Relaxed structures from a DFT study of Re on Ag's site at the 1/2⟨110⟩ edge dislocation in Ag (Fm-3m)

They can include metastable forms and reference structures, such as a clean host or a free molecule. Learned potentials proposed many of the starting structures, and made any amorphous part.

The defect in the dipole's cell (Ag743Re), relaxed in PBEsol with the first 500 atoms held:
744
Lattice="44.7243 0 0 0.0742 28.0606 2.4825 0 0 9.93" pbc="T T T"
Ag 2.851 1.278 0.74
Ag 17.828 1.309 0.727
Ag 5.831 1.37 0.713
Ag 8.823 1.406 0.7
Ag 11.834 1.407 0.698
Ag 14.84 1.382 0.706
Ag 26.768 0.944 0.816
Ag 29.738 0.881 0.825
Ag 32.713 0.858 0.827
Ag 35.686 0.871 0.828
Ag 38.652 0.923 0.821
Ag 41.619 1.02 0.801
Ag 23.794 1.052 0.793
Ag 44.594 1.149 0.772
Ag 20.813 1.187 0.76
Ag 2.205 8.219 0.763
Ag 18.615 8.267 0.823
Ag 4.942 8.344 0.886
Ag 15.89 8.344 0.969
Ag 7.666 8.354 1.034
Ag 10.408 8.318 1.119
Ag 13.159 8.323 1.093
Ag 7.291 3.689 1.427
Ag 10.323 3.689 1.405
Ag 13.361 3.683 1.412
Ag 16.388 3.652 1.448
Ag 22.384 3.413 1.539
Ag 1.283 3.509 1.516
Ag 19.396 3.549 1.497
Ag 4.277 3.631 1.471
Ag 36.99 10.206 1.524
Ag 39.812 10.262 1.542
Ag 28.304 3.215 1.581
Ag 31.247 3.175 1.585
Ag 34.188 3.17 1.587
Ag 37.128 3.201 1.586
Ag 25.353 3.294 1.567
Ag 40.073 3.27 1.574
Ag 43.03 3.377 1.551
Ag 42.62 10.367 1.566
Ag 0.684 10.513 1.605
Ag 39.712 17.345 1.584
Ag 3.462 10.659 1.667
Ag 6.243 10.733 1.748
Ag 17.342 10.686 1.708
Ag 42.49 17.479 1.653
Ag 0.55 17.631 1.697
Ag 3.353 17.748 1.724
Ag 6.171 17.817 1.743
Ag 14.646 17.824 1.748
Ag 9.02 10.729 1.817
Ag 11.79 10.718 1.832
Ag 14.562 10.723 1.789
Ag 8.997 17.844 1.758
Ag 11.822 17.844 1.761
Ag 8.808 5.973 2.09
Ag 11.844 5.965 2.076
Ag 14.892 5.957 2.115
Ag 17.975 5.896 2.209
Ag 5.738 5.956 2.161
Ag 41.464 5.625 2.344
Ag 23.972 5.651 2.331
Ag 44.409 5.737 2.311
Ag 21.005 5.773 2.288
Ag 2.676 5.865 2.253
Ag 29.819 5.511 2.363
Ag 32.726 5.492 2.366
Ag 35.631 5.503 2.367
Ag 38.542 5.545 2.361
Ag 26.904 5.562 2.354
Ag 38.371 12.588 2.378
Ag 41.173 12.672 2.41
Ag 43.964 12.809 2.443
Ag 7.437 27.154 2.445
Ag 10.408 27.176 2.444
Ag 13.383 27.163 2.445
Ag 2.026 12.96 2.481
Ag 4.818 13.067 2.527
Ag 40.976 19.775 2.482
Ag 40.269 26.726 2.541
Ag 43.249 26.849 2.509
Ag 1.503 26.981 2.479
Ag 19.326 27.015 2.471
Ag 4.472 27.089 2.455
Ag 16.354 27.112 2.452
Ag 7.614 13.105 2.576
Ag 10.404 13.104 2.605
Ag 13.193 13.098 2.594
Ag 15.985 13.076 2.55
Ag 43.745 19.926 2.555
Ag 1.839 20.052 2.575
Ag 4.688 20.14 2.578
Ag 7.549 20.188 2.581
Ag 10.413 20.203 2.584
Ag 13.275 20.193 2.583
Ag 34.289 26.625 2.573
Ag 37.287 26.649 2.564
Ag 1.36 1.215 3.238
Ag 4.34 1.331 3.207
Ag 19.32 1.252 3.226
Ag 7.325 1.394 3.187
Ag 10.328 1.41 3.181
Ag 13.339 1.399 3.183
Ag 16.335 1.353 3.197
Ag 34.17 7.833 3.171
Ag 37.033 7.854 3.174
Ag 39.893 7.911 3.177
Ag 42.737 8.008 3.181
Ag 0.821 8.142 3.21
Ag 39.749 14.986 3.238
Ag 28.253 0.907 3.305
Ag 31.225 0.865 3.309
Ag 34.2 0.86 3.31
Ag 37.169 0.891 3.308
Ag 25.282 0.993 3.289
Ag 40.134 0.966 3.295
Ag 22.304 1.118 3.26
Ag 43.105 1.082 3.269
Ag 19.987 8.192 3.252
Ag 3.578 8.291 3.299
Ag 42.539 15.107 3.282
Ag 0.601 15.26 3.319
Ag 17.251 8.322 3.375
Ag 6.304 8.363 3.445
Ag 3.395 15.386 3.351
Ag 6.198 15.457 3.383
Ag 9.004 15.478 3.409
Ag 11.808 15.476 3.415
Ag 14.612 15.46 3.395
Ag 0.195 22.325 3.434
Ag 3.134 22.431 3.405
Ag 6.052 22.502 3.391
Ag 8.961 22.537 3.387
Ag 11.866 22.54 3.388
Ag 14.774 22.515 3.392
Ag 14.527 8.338 3.522
Ag 41.941 22.197 3.485
Ag 9.034 8.334 3.572
Ag 11.785 8.315 3.603
Ag 38.895 22.092 3.571
Ag 5.781 3.67 3.93
Ag 8.806 3.692 3.894
Ag 11.843 3.686 3.887
Ag 14.876 3.675 3.91
Ag 23.871 3.349 4.037
Ag 41.549 3.32 4.047
Ag 44.516 3.442 4.017
Ag 20.892 3.481 4.002
Ag 2.778 3.575 3.977
Ag 17.894 3.609 3.955
Ag 38.402 10.228 4.015
Ag 41.218 10.309 4.035
Ag 26.83 3.249 4.058
Ag 29.776 3.19 4.066
Ag 32.718 3.168 4.068
Ag 35.658 3.181 4.069
Ag 38.599 3.23 4.064
Ag 44.016 10.436 4.065
Ag 2.073 10.59 4.115
Ag 41.101 17.405 4.104
Ag 4.852 10.708 4.189
Ag 15.952 10.715 4.233
Ag 43.88 17.557 4.16
Ag 1.949 17.695 4.195
Ag 4.76 17.789 4.216
Ag 7.584 17.835 4.234
Ag 10.41 17.846 4.244
Ag 13.234 17.837 4.239
Ag 43.327 24.556 4.23
Ag 1.575 24.684 4.197
Ag 4.529 24.784 4.176
Ag 7.472 24.844 4.168
Ag 16.298 24.805 4.175
Ag 10.412 24.866 4.168
Ag 13.353 24.854 4.169
Ag 7.633 10.738 4.27
Ag 10.406 10.721 4.314
Ag 13.175 10.72 4.3
Ag 37.328 24.352 4.319
Ag 40.337 24.427 4.273
Ag 16.433 5.937 4.64
Ag 7.278 5.972 4.6
Ag 10.327 5.968 4.559
Ag 13.363 5.963 4.571
Ag 19.499 5.839 4.736
Ag 4.199 5.92 4.693
Ag 28.363 5.532 4.842
Ag 31.273 5.498 4.847
Ag 34.178 5.494 4.849
Ag 37.086 5.52 4.848
Ag 25.441 5.602 4.827
Ag 40.001 5.581 4.837
Ag 22.495 5.708 4.795
Ag 42.932 5.678 4.812
Ag 1.173 5.801 4.769
Ag 39.773 12.623 4.877
Ag 42.57 12.736 4.909
Ag 0.633 12.886 4.944
Ag 39.609 19.711 4.902
Ag 2.988 27.04 4.948
Ag 5.954 27.127 4.931
Ag 14.869 27.143 4.93
Ag 17.839 27.069 4.942
Ag 8.922 27.17 4.926
Ag 11.896 27.174 4.927
Ag 3.421 13.022 4.986
Ag 6.216 13.094 5.035
Ag 42.354 19.851 5.01
Ag 38.779 26.68 5.037
Ag 41.759 26.784 5.008
Ag 44.739 26.916 4.976
Ag 20.815 26.952 4.968
Ag 9.01 13.107 5.078
Ag 11.798 13.101 5.087
Ag 14.588 13.092 5.058
Ag 0.425 19.994 5.052
Ag 3.261 20.101 5.06
Ag 6.118 20.168 5.062
Ag 8.981 20.199 5.065
Ag 11.844 20.201 5.067
Ag 14.705 20.178 5.064
Ag 35.791 26.632 5.053
Ag 44.594 1.149 5.736
Ag 20.813 1.187 5.725
Ag 2.851 1.278 5.705
Ag 17.828 1.309 5.692
Ag 5.831 1.37 5.678
Ag 8.823 1.406 5.665
Ag 11.834 1.407 5.663
Ag 14.84 1.382 5.671
Ag 35.602 7.84 5.655
Ag 38.464 7.878 5.658
Ag 41.318 7.954 5.66
Ag 44.147 8.07 5.673
Ag 2.206 8.219 5.728
Ag 41.145 15.039 5.744
Ag 26.768 0.944 5.781
Ag 29.738 0.881 5.79
Ag 32.713 0.858 5.792
Ag 35.686 0.87 5.793
Ag 38.651 0.923 5.786
Ag 41.619 1.02 5.766
Ag 23.794 1.052 5.758
Ag 18.615 8.267 5.788
Ag 43.932 15.184 5.784
Ag 1.997 15.329 5.818
Ag 4.796 15.429 5.849
Ag 4.942 8.344 5.851
Ag 15.89 8.344 5.934
Ag 7.601 15.472 5.88
Ag 10.407 15.479 5.898
Ag 13.21 15.471 5.89
Ag 43.437 22.262 5.939
Ag 1.668 22.382 5.9
Ag 4.594 22.471 5.879
Ag 7.507 22.523 5.871
Ag 10.414 22.542 5.87
Ag 13.32 22.531 5.872
Ag 16.231 22.489 5.879
Ag 7.666 8.354 5.999
Ag 40.428 22.137 6.005
Ag 10.408 8.318 6.084
Ag 13.159 8.323 6.058
Ag 4.277 3.631 6.436
Ag 7.291 3.689 6.392
Ag 10.324 3.689 6.37
Ag 13.361 3.683 6.378
Ag 16.388 3.652 6.413
Ag 28.304 3.215 6.546
Ag 25.353 3.294 6.532
Ag 40.073 3.27 6.54
Ag 22.384 3.413 6.504
Ag 43.03 3.377 6.516
Ag 1.283 3.509 6.481
Ag 19.396 3.549 6.462
Ag 36.99 10.206 6.489
Ag 39.812 10.262 6.507
Ag 42.62 10.367 6.531
Ag 39.712 17.345 6.549
Ag 31.247 3.175 6.55
Ag 34.188 3.17 6.552
Ag 37.128 3.201 6.55
Ag 0.684 10.512 6.57
Ag 3.462 10.659 6.632
Ag 42.49 17.479 6.618
Ag 8.942 24.859 6.65
Ag 6.243 10.733 6.713
Ag 17.343 10.687 6.673
Ag 0.55 17.631 6.662
Ag 3.353 17.748 6.689
Ag 6.171 17.817 6.708
Ag 8.997 17.844 6.723
Ag 11.822 17.844 6.725
Ag 14.646 17.824 6.713
Ag 41.834 24.489 6.733
Ag 0.092 24.622 6.695
Ag 3.054 24.738 6.667
Ag 6.001 24.819 6.653
Ag 14.825 24.834 6.654
Ag 17.773 24.765 6.664
Ag 11.883 24.864 6.651
Ag 9.02 10.73 6.781
Ag 11.79 10.718 6.797
Ag 14.563 10.723 6.754
Ag 38.835 24.379 6.779
Ag 11.843 5.965 7.041
Ag 5.738 5.956 7.126
Ag 8.807 5.973 7.055
Ag 14.893 5.957 7.08
Ag 2.676 5.865 7.218
Ag 17.974 5.896 7.174
Ag 29.819 5.511 7.328
Ag 32.726 5.492 7.331
Ag 35.631 5.503 7.332
Ag 38.542 5.546 7.326
Ag 26.904 5.562 7.319
Ag 41.464 5.625 7.309
Ag 23.972 5.651 7.296
Ag 44.409 5.737 7.276
Ag 21.005 5.773 7.252
Ag 38.371 12.589 7.343
Ag 41.173 12.673 7.375
Ag 43.964 12.809 7.408
Ag 2.026 12.96 7.446
Ag 40.976 19.775 7.447
Ag 1.503 26.981 7.444
Ag 19.326 27.015 7.436
Ag 4.472 27.089 7.42
Ag 16.354 27.112 7.416
Ag 7.437 27.154 7.41
Ag 10.408 27.176 7.409
Ag 13.383 27.163 7.411
Ag 4.818 13.067 7.492
Ag 7.614 13.105 7.541
Ag 15.985 13.076 7.515
Ag 43.745 19.926 7.52
Ag 1.839 20.052 7.54
Ag 4.688 20.14 7.543
Ag 7.549 20.188 7.546
Ag 10.413 20.203 7.549
Ag 13.275 20.193 7.548
Ag 34.289 26.625 7.538
Ag 37.287 26.649 7.529
Ag 40.269 26.726 7.506
Ag 43.249 26.849 7.474
Ag 10.404 13.104 7.57
Ag 13.192 13.098 7.559
Ag 10.327 1.41 8.146
Ag 13.339 1.398 8.148
Ag 34.17 7.833 8.136
Ag 37.033 7.854 8.139
Ag 39.893 7.911 8.141
Ag 42.737 8.008 8.146
Ag 22.304 1.118 8.225
Ag 43.105 1.082 8.234
Ag 1.36 1.215 8.203
Ag 4.34 1.331 8.172
Ag 19.32 1.252 8.191
Ag 7.325 1.394 8.152
Ag 16.335 1.353 8.162
Ag 0.821 8.142 8.175
Ag 19.987 8.192 8.217
Ag 39.749 14.986 8.203
Ag 42.539 15.107 8.247
Ag 28.253 0.907 8.27
Ag 31.225 0.865 8.274
Ag 34.2 0.86 8.275
Ag 37.169 0.891 8.273
Ag 25.282 0.993 8.254
Ag 40.134 0.966 8.26
Ag 3.578 8.291 8.264
Ag 17.251 8.322 8.34
Ag 0.601 15.26 8.284
Ag 3.395 15.386 8.316
Ag 6.198 15.457 8.348
Ag 6.304 8.363 8.41
Ag 9.004 15.478 8.374
Ag 11.808 15.476 8.38
Ag 14.612 15.46 8.36
Ag 41.941 22.198 8.45
Ag 0.196 22.325 8.399
Ag 3.134 22.43 8.37
Ag 6.052 22.502 8.356
Ag 8.961 22.537 8.352
Ag 11.866 22.54 8.353
Ag 14.774 22.515 8.357
Ag 9.034 8.333 8.537
Ag 14.527 8.338 8.487
Ag 38.895 22.092 8.536
Ag 11.785 8.315 8.568
Ag 2.778 3.575 8.942
Ag 17.894 3.609 8.92
Ag 5.782 3.67 8.895
Ag 8.805 3.692 8.86
Ag 11.843 3.686 8.852
Ag 14.877 3.675 8.874
Ag 26.83 3.249 9.023
Ag 29.776 3.19 9.031
Ag 32.718 3.168 9.033
Ag 35.658 3.181 9.034
Ag 38.599 3.23 9.029
Ag 23.871 3.349 9.002
Ag 41.55 3.319 9.012
Ag 44.516 3.442 8.982
Ag 20.893 3.481 8.967
Ag 38.402 10.228 8.98
Ag 41.218 10.309 9
Ag 44.016 10.436 9.03
Ag 2.073 10.59 9.08
Ag 41.101 17.405 9.068
Ag 43.88 17.557 9.124
Ag 4.529 24.783 9.141
Ag 7.472 24.844 9.133
Ag 16.298 24.805 9.14
Ag 10.413 24.866 9.133
Ag 13.353 24.854 9.134
Ag 4.852 10.708 9.154
Ag 7.633 10.737 9.235
Ag 15.952 10.715 9.198
Ag 1.949 17.695 9.159
Ag 4.761 17.789 9.18
Ag 7.584 17.835 9.198
Ag 10.41 17.847 9.208
Ag 13.234 17.837 9.203
Ag 40.337 24.427 9.238
Ag 43.327 24.556 9.195
Ag 1.575 24.684 9.162
Ag 10.405 10.721 9.279
Ag 13.175 10.721 9.265
Ag 37.328 24.352 9.284
Ag 10.328 5.968 9.524
Ag 13.363 5.963 9.535
Ag 16.434 5.937 9.606
Ag 7.278 5.973 9.566
Ag 1.173 5.801 9.734
Ag 19.5 5.839 9.701
Ag 4.199 5.92 9.658
Ag 28.363 5.532 9.807
Ag 31.273 5.498 9.812
Ag 34.178 5.494 9.814
Ag 37.086 5.52 9.813
Ag 25.441 5.602 9.792
Ag 40.001 5.581 9.802
Ag 22.495 5.708 9.76
Ag 42.932 5.678 9.777
Ag 39.773 12.623 9.842
Ag 42.57 12.736 9.874
Ag 0.633 12.886 9.909
Ag 39.609 19.711 9.866
Ag 44.739 26.916 9.94
Ag 2.988 27.04 9.912
Ag 20.815 26.952 9.932
Ag 5.954 27.127 9.895
Ag 14.869 27.143 9.894
Ag 17.839 27.069 9.906
Ag 8.921 27.17 9.89
Ag 11.896 27.174 9.892
Ag 3.421 13.022 9.951
Ag 6.216 13.094 10
Ag 9.01 13.106 10.043
Ag 14.588 13.092 10.023
Ag 42.354 19.851 9.974
Ag 0.425 19.994 10.016
Ag 3.261 20.101 10.024
Ag 6.118 20.168 10.026
Ag 8.981 20.199 10.029
Ag 11.844 20.201 10.031
Ag 14.705 20.178 10.028
Ag 35.791 26.632 10.017
Ag 38.779 26.68 10.001
Ag 41.759 26.784 9.972
Ag 11.798 13.101 10.052
Ag 35.602 7.84 10.62
Ag 38.464 7.878 10.623
Ag 41.318 7.954 10.625
Ag 44.147 8.07 10.638
Ag 41.145 15.039 10.708
Ag 43.932 15.184 10.748
Ag 1.997 15.329 10.782
Ag 4.796 15.429 10.813
Ag 7.601 15.472 10.844
Ag 4.595 22.471 10.843
Ag 7.507 22.523 10.835
Ag 10.414 22.542 10.834
Ag 13.32 22.531 10.836
Ag 16.231 22.489 10.843
Ag 10.406 15.479 10.862
Ag 13.21 15.471 10.854
Ag 43.437 22.262 10.903
Ag 1.668 22.382 10.864
Ag 40.428 22.137 10.969
Ag 3.054 24.739 11.631
Ag 6.002 24.819 11.617
Ag 14.825 24.834 11.618
Ag 17.773 24.765 11.628
Ag 8.943 24.859 11.614
Ag 11.883 24.864 11.615
Ag 38.835 24.379 11.743
Ag 41.834 24.489 11.697
Ag 0.092 24.622 11.659
Ag 21.37 8.112 0.733
Ag 28.516 10.227 1.527
Ag 31.34 10.191 1.512
Ag 34.164 10.189 1.512
Ag 25.703 10.295 1.55
Ag 22.903 10.406 1.584
Ag 20.122 10.563 1.635
Ag 25.851 17.373 1.56
Ag 23.065 17.515 1.647
Ag 20.276 17.664 1.698
Ag 17.468 17.768 1.726
Ag 30.028 19.7 2.214
Ag 32.775 19.719 2.153
Ag 35.522 19.693 2.203
Ag 32.76 12.558 2.338
Ag 35.565 12.558 2.349
Ag 38.247 19.675 2.344
Ag 27.154 12.624 2.377
Ag 29.957 12.569 2.351
Ag 24.356 12.707 2.42
Ag 27.304 19.703 2.368
Ag 21.569 12.856 2.458
Ag 18.779 12.996 2.5
Ag 24.579 19.802 2.491
Ag 25.292 26.753 2.534
Ag 22.306 26.884 2.502
Ag 21.806 19.959 2.551
Ag 18.985 20.079 2.572
Ag 16.135 20.154 2.578
Ag 31.276 26.63 2.574
Ag 28.273 26.665 2.561
Ag 31.307 7.837 3.171
Ag 25.596 7.935 3.177
Ag 28.447 7.868 3.172
Ag 22.768 8.043 3.196
Ag 31.374 14.935 3.156
Ag 34.162 14.929 3.153
Ag 36.954 14.933 3.188
Ag 25.789 15.019 3.232
Ag 28.582 14.956 3.18
Ag 23.001 15.148 3.288
Ag 20.211 15.298 3.325
Ag 17.415 15.407 3.361
Ag 20.631 22.356 3.431
Ag 17.692 22.454 3.402
Ag 23.609 22.23 3.476
Ag 26.649 22.114 3.57
Ag 29.724 22.066 3.66
Ag 32.776 22.068 3.68
Ag 35.817 22.061 3.654
Ag 32.767 17.315 3.921
Ag 35.541 17.301 3.949
Ag 29.926 10.206 4
Ag 32.75 10.19 3.993
Ag 35.578 10.193 3.999
Ag 24.301 10.343 4.048
Ag 27.108 10.251 4.019
Ag 27.224 17.332 4.03
Ag 29.996 17.309 3.955
Ag 38.32 17.309 4.024
Ag 21.512 10.485 4.09
Ag 24.452 17.438 4.103
Ag 18.733 10.633 4.151
Ag 21.672 17.594 4.159
Ag 18.873 17.723 4.194
Ag 16.059 17.801 4.221
Ag 22.227 24.588 4.223
Ag 19.252 24.715 4.192
Ag 31.255 24.343 4.347
Ag 34.298 24.344 4.348
Ag 28.226 24.369 4.319
Ag 25.216 24.459 4.268
Ag 31.399 19.712 4.649
Ag 34.151 19.712 4.646
Ag 28.555 12.587 4.845
Ag 31.358 12.561 4.826
Ag 34.162 12.555 4.822
Ag 36.968 12.568 4.846
Ag 28.666 19.679 4.769
Ag 36.886 19.674 4.751
Ag 25.754 12.653 4.882
Ag 22.962 12.778 4.924
Ag 25.947 19.737 4.922
Ag 20.175 12.93 4.96
Ag 17.383 13.045 5.008
Ag 23.198 19.885 5.008
Ag 20.401 20.025 5.048
Ag 26.782 26.702 5.036
Ag 23.798 26.818 5.001
Ag 17.562 20.122 5.058
Ag 29.772 26.641 5.052
Ag 32.781 26.623 5.056
Ag 29.975 14.94 5.649
Ag 32.766 14.932 5.631
Ag 35.556 14.927 5.65
Ag 32.739 7.832 5.652
Ag 27.019 7.896 5.658
Ag 29.875 7.85 5.653
Ag 24.179 7.985 5.666
Ag 21.371 8.114 5.698
Ag 27.185 14.966 5.684
Ag 38.351 14.95 5.696
Ag 24.395 15.076 5.746
Ag 21.607 15.225 5.788
Ag 18.815 15.36 5.827
Ag 16.014 15.44 5.861
Ag 22.114 22.294 5.934
Ag 19.157 22.41 5.896
Ag 25.117 22.172 6
Ag 28.178 22.068 6.105
Ag 37.352 22.066 6.101
Ag 31.253 22.067 6.157
Ag 34.294 22.064 6.158
Ag 31.381 17.314 6.417
Ag 34.152 17.309 6.408
Ag 28.516 10.227 6.492
Ag 31.339 10.193 6.479
Ag 34.164 10.19 6.477
Ag 25.703 10.295 6.516
Ag 28.6 17.305 6.498
Ag 36.929 17.297 6.466
Ag 22.904 10.407 6.551
Ag 20.122 10.564 6.6
Ag 25.84 17.368 6.573
Ag 23.061 17.517 6.62
Ag 20.274 17.665 6.66
Ag 17.468 17.768 6.691
Ag 23.717 24.525 6.728
Ag 20.737 24.655 6.687
Ag 29.736 24.345 6.819
Ag 32.776 24.344 6.832
Ag 35.816 24.342 6.819
Ag 26.72 24.396 6.778
Ag 32.776 19.717 7.115
Ag 30.035 19.708 7.172
Ag 35.522 19.691 7.171
Ag 27.155 12.623 7.349
Ag 29.953 12.579 7.318
Ag 32.759 12.558 7.303
Ag 35.564 12.559 7.315
Ag 27.306 19.657 7.346
Ag 38.248 19.675 7.309
Ag 24.361 12.718 7.387
Ag 21.57 12.855 7.423
Ag 24.571 19.818 7.448
Ag 18.781 12.998 7.465
Ag 21.804 19.96 7.519
Ag 18.984 20.079 7.537
Ag 16.134 20.155 7.544
Ag 31.274 26.627 7.538
Ag 28.275 26.662 7.527
Ag 25.292 26.752 7.502
Ag 22.305 26.886 7.467
Ag 31.307 7.838 8.136
Ag 25.596 7.936 8.143
Ag 28.446 7.87 8.137
Ag 31.367 14.936 8.119
Ag 34.158 14.929 8.118
Ag 22.769 8.043 8.161
Ag 36.952 14.933 8.154
Ag 25.799 15.045 8.208
Ag 28.571 14.98 8.16
Ag 23.004 15.148 8.252
Ag 20.216 15.299 8.29
Ag 17.417 15.407 8.326
Ag 23.603 22.235 8.446
Ag 20.627 22.359 8.393
Ag 17.691 22.454 8.369
Ag 26.65 22.097 8.533
Ag 29.732 22.065 8.628
Ag 32.769 22.066 8.644
Ag 35.816 22.06 8.62
Ag 29.985 17.309 8.921
Ag 32.77 17.314 8.887
Ag 35.543 17.3 8.914
Ag 29.926 10.209 8.965
Ag 32.752 10.188 8.957
Ag 35.578 10.193 8.964
Ag 24.302 10.348 9.013
Ag 27.108 10.257 8.985
Re 27.225 17.334 8.992
Ag 38.323 17.309 8.99
Ag 21.511 10.482 9.055
Ag 18.733 10.634 9.116
Ag 24.464 17.434 9.065
Ag 21.67 17.594 9.124
Ag 18.87 17.723 9.161
Ag 16.055 17.802 9.185
Ag 25.221 24.447 9.234
Ag 22.222 24.592 9.189
Ag 19.251 24.716 9.157
Ag 31.259 24.349 9.313
Ag 34.296 24.341 9.311
Ag 28.224 24.361 9.282
Ag 31.395 19.714 9.616
Ag 34.146 19.708 9.611
Ag 28.66 19.655 9.729
Ag 36.884 19.673 9.716
Ag 28.555 12.595 9.813
Ag 31.36 12.559 9.788
Ag 34.164 12.554 9.789
Ag 36.969 12.567 9.809
Ag 25.756 12.665 9.848
Ag 22.96 12.775 9.885
Ag 20.173 12.93 9.927
Ag 25.954 19.702 9.87
Ag 17.383 13.045 9.971
Ag 23.207 19.886 9.976
Ag 20.404 20.024 10.012
Ag 17.564 20.122 10.023
Ag 29.771 26.64 10.017
Ag 32.784 26.626 10.021
Ag 26.782 26.699 9.999
Ag 23.801 26.814 9.964
Ag 32.74 7.831 10.617
Ag 27.019 7.899 10.622
Ag 29.876 7.851 10.618
Ag 24.178 7.986 10.631
Ag 29.987 14.931 10.621
Ag 32.77 14.932 10.595
Ag 35.558 14.927 10.615
Ag 27.188 15.007 10.639
Ag 38.353 14.95 10.66
Ag 24.386 15.067 10.717
Ag 21.606 15.226 10.754
Ag 16.013 15.439 10.826
Ag 18.815 15.36 10.79
Ag 22.111 22.294 10.898
Ag 19.159 22.409 10.861
Ag 25.121 22.151 10.96
Ag 28.203 22.076 11.064
Ag 31.251 22.066 11.124
Ag 34.291 22.063 11.119
Ag 37.353 22.066 11.066
Ag 28.608 17.32 11.412
Ag 31.384 17.315 11.374
Ag 34.154 17.31 11.377
Ag 36.929 17.297 11.43
Ag 26.72 24.392 11.742
Ag 23.72 24.521 11.69
Ag 20.737 24.655 11.654
Ag 32.776 24.343 11.797
Ag 35.815 24.342 11.783
Ag 29.74 24.353 11.786
